Calculated properties

[r2SCAN] MgV47N24 (Cm): modulus of rigidity (G) = 148 GPa, modulus of elasticity in tension = 378 GPa
[r2SCAN] Sc4SrSi5O17 (P2_1/m, #11): modulus of rigidity (G) = 68 GPa, modulus of elasticity in tension = 174 GPa
[PBEsol] Ho-Tl compound Ho5Tl4 (P6_3/mcm, #193), (21-32) slab: WF = 3.58 eV
[r2SCAN+U] Mn16O31Cl (Fmm2): ρ = 5.11 g/cm^3, decomposition energy (negative if stable) = 62 meV per atom, D(E_F) = 0.07 per eV per atom
[r2SCAN+rVV10] SrAs2P (C2/m, #12): modulus of rigidity (G) = 26 GPa, modulus of elasticity in tension = 66 GPa
[HSE06+D3] AgZn2GaS4 (I-42m): ΔE_f = -0.79 eV/atom
[PBEsol] Hf-Pt-Zn compound HfPtZn (Cmcm, #63), (0 1 1) slab: WF = 4.05 eV
[r2SCAN] pyrochlore Zr2Tb2O7 (remark: 4f levels left out): calculated band-gap energy = 3.42 eV
[r2SCAN] CaAl2Si2-type BaCd2As2 (P-3m1), (20-21) surface: surface formation energy = 0.52 J m⁻²
[derived from HSE06, and from the study of doping limits (r2SCAN+rVV10, against HSE06's band edges)] ordered Ge0.125Si0.875 (P-43m, #215): energy difference between the n-type and p-type doping limits = 3.72 eV
[r2SCAN] titanium tantalum boride (Ti3Ta2B6) (Cmmm, #65): net magnetic moment μ = 0.00 μ_B/atom
[r2SCAN] CuGeAsSe (R3m, #160), neutral selenium vacancy: change in net spin moment caused by a single vacancy = 0.00 μ_B
[r2SCAN+rVV10, against HSE06's band edges] ordered Hg0.25Cd0.75S (P-43m, #215), lithium at the mercury position: defect donor level below the conduction band edge = 1.58 eV, acceptor ionisation energy (E_A − E_V) = 0.09 eV, deepest defect transition level, from the nearer of the VBM and CBM = 0.09 eV
[HSE06] Y2O4 (C2/m, #12): calculated min. direct gap = 5.90 eV
[r2SCAN] scandium zirconium silicide (ScZr2Si2) (P4/mbm, #127), (1 1 1) slab: surface formation energy = 1.91 J m⁻²
[r2SCAN] Nd-Ni-Cu compound NdNi4Cu (Cmmm, #65) (remark: 4f moments left out; the magnetic order is undecided): maximum atomic magnetic moment μ_max = 0.27 μ_B, saturation magnetisation μ_0M_s = 0.11 T, absolute DOS spin polarization at E_F = 39 %, ferromagnetic stabilization energy relative to the lowest competing magnetic order = 1 meV per magnetic atom
[r2SCAN+DMFT at 600 K with a fixed double counting, paramagnetic] iron cobalt germanide (Fe2Co3Ge) (P-3m1, #164), double counting: fixed, kelvin: 600: energy gap from paramagnetic DMFT = 0.0 eV, largest screened local moment along one axis from paramagnetic DMFT = 2.55 μ_B, largest single-axis instantaneous local moment from dynamical mean-field theory = 2.77 μ_B
[the study of adsorption in HSE06+D4 (starting from r2SCAN's structures)] Ti4CO5(0 0 1) surface (C2/m, #12): OH adsorption energy (HSE06+D4) = -2.00 eV
[r2SCAN+rVV10] Ni6Zn2B (Fm-3m) (remark: the magnetic order is undecided): maximum atomic magnetic moment μ_max = 0.10 μ_B, saturation magnetisation μ_0M_s = 0.06 T, absolute DOS spin polarization at E_F = 62 %, ferromagnetic stabilization energy relative to the lowest competing magnetic order = 1 meV per magnetic atom
[r2SCAN] manganese iron germanide (Mn4FeGe3) (P6_322, #182): ΔE_f = -0.18 eV/atom
[HSE06] strontium cadmium zinc selenide (SrCd11Zn4Se16) (I-42m, #121): calculated band gap including spin-orbit coupling = 1.65 eV
[HSE06] indium aluminum nitride (InAl2N3) (Cmc2_1, #36): electron complexity factor (HSE06) = 1, HSE06 electron effective mass along the lightest direction = 0.28 m_0, HSE06 electron effective mass along the heaviest direction = 0.30 m_0, minimum vertical separation between the two lowest conduction bands near the CBM (HSE06) = 2.37 eV, assured electron complexity factor (HSE06) = 1, assured conduction-band density of states effective mass at the HSE06 level = 0.28 m_0
[r2SCAN] Ti6Zn2N (P-3m1), no spin: ΔE_f = -0.56 eV/atom
[r2SCAN+rVV10] Ta5As4 (I4/m): bulk elastic modulus = 141 GPa